{"formula": "a-SiO2 (4.1 OH/nm²)", "case": "reaction Mo(MeCp)(CO)2(NO) → Mo(MeCp)(CO)(NO)* + CO (Mo(MeCp)(CO)2(NO) = dicarbonyl(methylcyclopentadienyl)(nitrosyl)molybdenum) at a full inhibitor layer of (dimethylamino)trimethylsilane (bound by SiMe3(NMe2) + H* → SiC3H9* + C2H7N; 2.8 per nm²), less one molecule per cell,, 1.45 nm² cell, gas at 10 Pa", "xc": "transition-state theory on r2SCAN+rVV10", "remark": "not checked against measurements; an unconfirmed saddle; one patch of a glass that a learned potential made; the slab has a lower form; with estimated vibrations", "log10 of the net turnover frequency in s⁻¹ at 150 °C, neglecting competing reactions": -15.1, "log10 of the net turnover frequency in s⁻¹ at 250 °C, neglecting competing reactions": -12.6, "log10 of the net turnover frequency in s⁻¹ at 350 °C, neglecting competing reactions": -10.9}